{"compound": "Pd3ZnO6", "space_group": "Cmmm", "method": "PBEsol+DMFT", "largest long-lived d-shell local moment in the paramagnetic state [Bohr magnetons]": 0.035, "maximum short-time (τ = 0) d-shell moment [Bohr magnetons]": 1.123}